{"formula": "V₂Ru₃Ir₃", "sg": "P6̄m2, No. 187", "case": "neutral vacancy on the Ru sublattice, calculated in a cell of 24 atoms", "xc": "r2SCAN", "mean radial shift ⟨Δr⟩ of the defect's first neighbours (negative if inward) [Å]": 0.001, "largest displacement magnitude among host-lattice atoms [Å]": 0.166}
{"formula": "L21 ScAu₂Al", "case": "neutral vacancy on the Al sublattice, calculated in a cell of 32 atoms", "xc": "r2SCAN", "mean radial shift ⟨Δr⟩ of the defect's first neighbours (negative if inward) [Å]": 0.050, "largest displacement magnitude among host-lattice atoms [Å]": 0.051}
{"formula": "Sc₅GaN₆", "sg": "C2/m, No. 12", "case": "neutral vacancy on the N sublattice (site 2 of 2), calculated in a cell of 36 atoms", "xc": "r2SCAN", "mean radial shift ⟨Δr⟩ of the defect's first neighbours (negative if inward) [Å]": 0.062, "largest displacement magnitude among host-lattice atoms [Å]": 0.132}
{"formula": "Ba₂Pd₃Ga₄Sn", "sg": "C222, No. 21", "case": "neutral vacancy on the Pd sublattice (5-fold site), calculated in a cell of 30 atoms", "xc": "r2SCAN", "mean radial shift ⟨Δr⟩ of the defect's first neighbours (negative if inward) [Å]": -0.032, "largest displacement magnitude among host-lattice atoms [Å]": 0.557}
{"formula": "Sr3AlO4H", "sg": "I4/mcm", "case": "neutral O vacancy, 36-atom cell", "xc": "r2SCAN", "mean radial shift ⟨Δr⟩ of the defect's first neighbours (negative if inward) [Å]": -0.128, "largest displacement magnitude among host-lattice atoms [Å]": 0.158}
{"formula": "Sr3Zn8Ga3", "sg": "C2/m", "case": "neutral Ga vacancy (4-fold site), 28-atom cell", "xc": "r2SCAN", "mean radial shift ⟨Δr⟩ of the defect's first neighbours (negative if inward) [Å]": -0.078, "largest displacement magnitude among host-lattice atoms [Å]": 0.161}
{"formula": "Ti2PtAl3", "sg": "P63/mmc", "case": "neutral Ti-on-Al antisite, 36-atom cell", "xc": "PBEsol", "mean radial shift ⟨Δr⟩ of the defect's first neighbours (negative if inward) [Å]": -0.007, "largest displacement magnitude among host-lattice atoms [Å]": 0.063}
{"formula": "MgZn₇S₄Se₄", "sg": "P3m1, No. 156", "case": "neutral vacancy on the S sublattice (site 1 of 4), calculated in a cell of 48 atoms", "xc": "r2SCAN", "mean radial shift ⟨Δr⟩ of the defect's first neighbours (negative if inward) [Å]": -0.277, "largest displacement magnitude among host-lattice atoms [Å]": 0.730}
{"formula": "MgCd5S4Te2", "sg": "P3m1", "case": "neutral S vacancy (site 4 of 4), 36-atom cell", "xc": "HSE06", "mean radial shift ⟨Δr⟩ of the defect's first neighbours (negative if inward) [Å]": -0.202, "largest displacement magnitude among host-lattice atoms [Å]": 0.649}
{"formula": "Ba₂VS₄", "sg": "P2₁/m, No. 11", "case": "neutral vacancy on the S sublattice (site 2 of 3), calculated in a cell of 28 atoms", "xc": "r2SCAN", "mean radial shift ⟨Δr⟩ of the defect's first neighbours (negative if inward) [Å]": 0.194, "largest displacement magnitude among host-lattice atoms [Å]": 0.299}
{"formula": "YAu₅", "sg": "F4̄3m, No. 216", "case": "neutral vacancy on the Au sublattice (6-fold site), calculated in a cell of 24 atoms", "xc": "r2SCAN", "mean radial shift ⟨Δr⟩ of the defect's first neighbours (negative if inward) [Å]": -0.227, "largest displacement magnitude among host-lattice atoms [Å]": 0.344}
{"formula": "La₆PtSe₃S₂", "sg": "P1̄, No. 2", "case": "neutral Pt-on-La antisite defect (next to 2 Pt, 1 S and 3 Se), calculated in a cell of 36 atoms", "xc": "r2SCAN", "mean radial shift ⟨Δr⟩ of the defect's first neighbours (negative if inward) [Å]": 0.074, "largest displacement magnitude among host-lattice atoms [Å]": 0.210}